compound	symmetry	method	remark	result
VMn4Ga3	P4/mmm	r2SCAN	metallic, and in good metals electrons carry most of the heat	Pugh's ratio B/G 2.00; longitudinal wave velocity 4.71 km s⁻¹; S-wave velocity V<sub>S</sub> 2.58 km s⁻¹; average acoustic velocity 2.88 km s⁻¹; Debye temperature θ<sub>D</sub> 354 K; minimum lattice thermal conductivity 0.94 W/m-K
Rb<sub>2</sub>Y<sub>2</sub>PaTe<sub>6</sub>	C2/m, No. 12	r²SCAN+rVV10	-	local magnetic moment on Pa 1.05 μ_B
Cs<sub>2</sub>PdCl<sub>4</sub>	P4/mmm, No. 123	r²SCAN+rVV10	-	electron eff. mass (ab plane) 1.1 mₑ
Ag<sub>7</sub>Te<sub>2</sub>Se<sub>2</sub>	Cm, No. 8	r2SCAN	-	computed fundamental gap including spin–orbit effects 0.00 eV
SrRh<sub>2</sub>B<sub>2</sub>N	I4/mmm, No. 139	r2SCAN	-	interband ε<sub>2</sub> averaged over 800–2500 nm 12
CaTiW(PO<sub>4</sub>)<sub>3</sub>	Cc, No. 9	r²SCAN+U	-	mean atomic volume 13 Å^3/atom
CaV<sub>4</sub>O<sub>9</sub>	P4/n, No. 85	r²SCAN+U	-	single-crystal elastic constant C11 213 GPa; single-crystal elastic constant C12 54.2 GPa; single-crystal elastic constant C13 33.2 GPa; single-crystal elastic constant C33 54.3 GPa; single-crystal elastic constant C44 39.1 GPa; single-crystal elastic constant C66 64.5 GPa
Na3TlRh2O6	C2/m	r²SCAN shifted to the HSE06 gap	-	refractive index along c* at a wavelength of 589 nm 2.13; n<sub>a</sub>(589 nm) 2.63; real part of the refractive index for E ∥ b at 589 nm 2.64
HfZr5Al3	P63/mcm	r2SCAN	-	interband ε<sub>2</sub> averaged over 800–2500 nm 24
CaLaAg<sub>4</sub>	Imm2, No. 44	r2SCAN	-	modulus of rigidity 16.6 GPa; E 45.5 GPa; negative ratio of transverse to axial strain 0.37; mass per unit volume 7.11 g/cm^3; bulk modulus under hydrostatic loading 58.4 GPa; universal anisotropy index A^U 0.59
LaRhPdP<sub>2</sub>	P4/nmm, No. 129	r2SCAN	-	modulus of rigidity 60.5 GPa; E 159 GPa; negative ratio of transverse to axial strain 0.31; mass per unit volume 7.78 g/cm^3; bulk modulus under hydrostatic loading 143 GPa; universal anisotropy index A^U 0.13
Ag<sub>3</sub>HgCl<sub>6</sub>	P2<sub>1</sub>/c, No. 14	r²SCAN+rVV10	-	nearest-neighbour Ag–Cl distance 2.54 Å; nearest-neighbour Hg–Cl distance 2.56 Å
FeB-type MnB	Pnma	r2SCAN	-	EFG tensor eigenvalue V<sub>zz</sub> for Mn 0.98 ×10²¹ V/m²; η of the EFG at Mn 0.29; Mn NQCC (absolute value) 7.85 MHz; frequency of the uppermost Mn NQR line 2.32 MHz; EFG tensor eigenvalue V<sub>zz</sub> for B -0.15 ×10²¹ V/m²; η of the EFG at B 0.93
Na<sub>2</sub>Co(SeO<sub>4</sub>)<sub>2</sub>	P-1, No. 2	r²SCAN+U shifted to the HSE06 gap	-	n(589 nm) at 32° from c 1.65; refractive index at 589 nm in a direction 48° from the a axis 1.72; principal refractive index at 589 nm (36° from b) 1.76
BaAg2Al2	I4/mmm	r2SCAN	-	EFG tensor eigenvalue V<sub>zz</sub> for Ba 0.62 ×10²¹ V/m²; η of the EFG at Ba 0.00; Ba NQCC (absolute value) 3.53 MHz; frequency of the uppermost Ba NQR line 1.77 MHz; EFG tensor eigenvalue V<sub>zz</sub> for Ag 1.57 ×10²¹ V/m²; η of the EFG at Ag 0.00
Ni<sub>5</sub>Pt<sub>4</sub>Au	P4/mmm, No. 123	r2SCAN	-	reflectivity (450 nm) 62 %; reflectivity (550 nm) 67 %; reflectivity (633 nm) 71 %; reflectivity (650 nm) 72 %